GGA-PBEsol gives Mg8SbAs3N2 (Amm2, No. 38) a calculated bandgap energy of 0.0 eV.
GGA-PBEsol gives a neutral Ba vacancy (VBa) (site 2 of 3) in BiBa7Sb2O2 (I4/mmm, No. 139) (24-atom cell, from the pure elements) a defect formation enthalpy ΔHf of 1.7 eV.
r²SCAN predicts that a slab model of the (11-20) surface of Ca2SF2 (about 10 Å thick (on the ordered crystal's own axes), with Sr for the outermost Ca) has an ionisation energy of 4.1 eV.
PBEsol+DMFT gives the (11-20) surface plane of cesium chromium selenide (CsCrSe2) (R-3m, No. 166) (7.7 Å film) a calculated bandgap energy of 0.4 eV.
HSE predicts that Cd on the Ag site (CdAg) in silver gallium selenide (AgGa2Se4) (P-42m, No. 111) (1 in 4) has a density of states within about 0.4 eV of the Fermi energy of 0.360 states/eV per atom.
HSE06+D3(BJ) predicts that a neutral native Cu interstitial (Cu_i) in CuSO3 (C2/m, No. 12) (30-atom cell) (remark: doubtful: the run may have ended in a false, metastable or unconverged electronic or spin state) has a calculated maximum bandgap in the neighbourhood of the Fermi energy of 1.790 eV, a calculated energy of the lowest unoccupied state relative to the highest occupied state of 0.000 eV, a net spin magnetisation per cell of 0.001 μ_B and a maximum spin magnetic moment on a single atom of 0.657 μ_B.
r²SCAN predicts that a neutral P vacancy (VP) (site 1 of 2) in rubidium phosphide (Rb2P3) (Fmmm, No. 69) (30-atom cell) has a mean outward displacement of first-shell atoms from the defect site of -0.726 Å and a largest displacement of a host atom of 0.816 Å.
r²SCAN gives the (1 0 0) surface plane of Ba2Rh intermetallic (P4_2/mnm, No. 136) (10.7 Å film) a work function of 2.1 eV.
GGA-PBEsol gives diniobium carbide (P-3m1, No. 164) an atomic volume of 14 Å³/atom.
PBEsol+DMFT gives Mn on the Fe site (MnFe) (12-fold site) in iron gallium phosphide (Fe5GaP) (P4/mmm, No. 123) (1 in 20) a max. long-lived d moment (PM state) of 2.955 μ_B and an instantaneous d-shell moment (maximum over sites) of 3.249 μ_B.
GGA-PBEsol predicts that AgRh3Pt5 (Fmm2) has an isotropic aggregate VP of 4.709 km s⁻¹, a transverse acoustic velocity vT in polycrystalline form of 2.308 km s⁻¹ and an elastic-constant Debye temperature TD of 315.2 K.
GGA-PBEsol gives zirconium iron silicide (ZrFe4Si2) (P4_2/mnm, No. 136) an elastic stiffness coefficient c13 of 163.4 GPa, an elastic stiffness coefficient c33 of 330.0 GPa, an elastic stiffness coefficient c44 of 139.1 GPa, a maximum spin magnetic moment on a single atom of 0.828 μ_B, a ν (Hill average) of 0.295 and an isotropic aggregate VP of 7.062 km s⁻¹.